Simulation summary

crystal & symmetry & method & remark & alloy formation enthalpy from the Imm2 parent compounds MgZn2SSe2 and MgZn2STe2 [meV/atom] \\
\hline
Mg2Zn4S2TeSe3 & C2 & optB88-vdW & doubtful: it includes the strain energy of another functional's geometry & -1.595 \\